Calculated properties

| Formula | System | Theory | Remark | Result |
|---|---|---|---|---|
| polar o-phase of Hf$_{0.5}$Zr$_{0.5}$O$_2$ (Pca2_1) with Ge substituting 6.25% of the cations and 3.12% of the O sites left vacant without charge compensation | stress-free, one quasi-random Hf15Zr15Ge2O62 cell, single domain, axis 1 the long one and 3 along the polarization as counted from fluorite | DFT (r2SCAN) | not checked against measurements | d31 -4.7 pm/V; d32 -2.8 pm/V; d15 -5.7 pm/V; d24 7.1 pm/V |
| Ga/F co-substituted polar orthorhombic ZrO$_2$, Ga at 12.5% of the cation sublattice and F at 6.25% of the anion sublattice | stress-free, one quasi-random Zr28Ga4O60F4 cell, single domain, axis 1 the long one and 3 along the polarization as counted from fluorite | r2SCAN+rVV10 | not checked against measurements; uncertain, as one strain is very soft | d31 -4.9 pm/V; d32 -4.6 pm/V; d15 -3.5 pm/V; d24 11.4 pm/V |
| Pca2₁ ZrO$_2$ with 9.38% Mg on cation sites, compensated by vacancies on 4.69% of O sites | stress-free, one quasi-random Zr29Mg3O61 cell, single domain, axis 1 the long one and 3 along the polarization as counted from fluorite | DFT (LDA) | not checked against measurements; a more distorted form of the stress-free polar phase is lower | d31 15.3 pm/V; d32 -7.1 pm/V; d15 5.4 pm/V; d24 27.0 pm/V |
| polar orthorhombic (Pca21) HfO2 with Ti on 18.8% of the cation sites | stress-free, one quasi-random Hf26Ti6O64 cell, single domain, axis 1 the long one and 3 along the polarization as counted from fluorite | hybrid DFT (HSE06) | not checked against measurements; uncertain, as one strain is very soft | d31 -89.5 pm/V; d32 2.6 pm/V; d15 -57.5 pm/V; d24 1.8 pm/V |
| Pca2₁ ZrO$_2$ with 12.5% La on cation sites, compensated by vacancies on 3.12% of O sites | stress-free, one quasi-random Zr28La4O62 cell, single domain, axis 1 the long one and 3 along the polarization as counted from fluorite | DFT (r2SCAN) | not checked against measurements; the polar phase is strongly distorted | d31 -1.1 pm/V; d32 -1.6 pm/V; d15 0.8 pm/V; d24 10.8 pm/V |
| wurtzite GaN with Li on 12.5% of the cation sites and Ti on 25% of the cation sites | stress-free, one quasi-random Ga30Ti12Li6N48 cell, single domain | DFT (LDA) | the same calculation in r2SCAN+rVV10 missed its lab check | d31 -3.9 pm/V; d15 -2.3 pm/V |
| polar orthorhombic (Pca21) HfO2 with Y on 12.5% of the cation sites, Si on 6.25% of the cation sites and compensating vacancies on 3.12% of the O sites | stress-free, one quasi-random Hf26Y4Si2O62 cell, single domain, axis 1 the long one and 3 along the polarization as counted from fluorite | DFT (r2SCAN) | not checked against measurements; the polar phase is strongly distorted | d31 -11.6 pm/V; d32 -3.9 pm/V; d15 -0.4 pm/V; d24 11.6 pm/V |
| w-ZnO:Be with Be at 50% of cation sites | stress-free, one quasi-random Zn24Be24O48 cell, single domain | hybrid DFT (HSE06) | the same calculation in r2SCAN+rVV10 missed its lab check | d31 -1.5 pm/V; d15 -3.3 pm/V |
| Pca2₁ Hf$_{0.5}$Zr$_{0.5}$O$_2$ with 18.8% Er on cation sites, compensated by vacancies on 4.69% of O sites | stress-free, one quasi-random Hf13Zr13Er6O61 cell, single domain, axis 1 the long one and 3 along the polarization as counted from fluorite | r2SCAN+rVV10 | not checked against measurements; the polar phase is strongly distorted; a more distorted form of the stress-free polar phase is lower | d31 1.9 pm/V; d32 -2.2 pm/V; d15 1.7 pm/V; d24 10.4 pm/V |
| polar orthorhombic (Pca21) ZrO2 with La on 12.5% of the cation sites and Ta on 12.5% of the cation sites | stress-free, one quasi-random Zr24La4Ta4O64 cell, single domain, axis 1 the long one and 3 along the polarization as counted from fluorite | DFT (r2SCAN) | not checked against measurements; the polar phase is strongly distorted; uncertain, as one strain is very soft | d31 -16.3 pm/V; d32 0.0 pm/V; d15 -69.2 pm/V; d24 -0.8 pm/V |
| Pca2₁ Hf$_{0.5}$Zr$_{0.5}$O$_2$ with 18.8% La on cation sites, compensated by vacancies on 4.69% of O sites | stress-free, one quasi-random Hf13Zr13La6O61 cell, single domain, axis 1 the long one and 3 along the polarization as counted from fluorite | DFT (r2SCAN) | not checked against measurements; the polar phase is strongly distorted | d31 -3.8 pm/V; d32 -0.7 pm/V; d15 -0.1 pm/V; d24 8.6 pm/V |
| Pca2₁ ZrO$_2$ with 18.8% Al on cation sites, compensated by vacancies on 4.69% of O sites | stress-free, one quasi-random Zr26Al6O61 cell, single domain, axis 1 the long one and 3 along the polarization as counted from fluorite | r2SCAN+rVV10 | not checked against measurements; the polar phase is strongly distorted | d31 2.2 pm/V; d32 -3.1 pm/V; d15 1.9 pm/V; d24 22.4 pm/V |